Q: What does hybrid DFT (HSE06) give for AgMgCdAlS4 in I-4, no. 82?
A: The computed lowest direct bandgap is 3.02 eV.